Calculated properties

Hf2CN(100) slab (#129), 8.0 Å film by HSE03+SOC (remark: doubtful: it includes the strain energy of another functional's geometry) => surface energy 3.5 J/m2